Calculations on F/Nb(110) with 19.6 F atoms nm⁻² adsorbed on the originally clean surface (A = 0.92 nm² per surface cell) with r²SCAN+rVV10 (remark: a rebuilt layer, which a real surface needn't reach; from a provisional projection) yield a mean ICOHP of the intact back bonds to Nb before the modification (surface Nb bonded to 3 F of the added atoms) of -2.13 eV and a mean ICOHP of the intact back bonds to Nb after the modification (surface Nb bonded to 3 F of the added atoms) of -1.79 eV.